When Bi1 La2 Ni1 O6 (P2<sub>1</sub>/c) is calculated with r2SCAN+U, the nearest-neighbour Ni–O distance is 2.08 Å, the nearest-neighbour Bi–O distance is 2.23 Å and the nearest-neighbour La–O distance is 2.39 Å.
We ran r²SCAN on F1 La1 Se2 (C2/m) and found that its Se–Se nearest-neighbor distance is 2.39 Å and its nearest-neighbour La–F distance is 2.44 Å.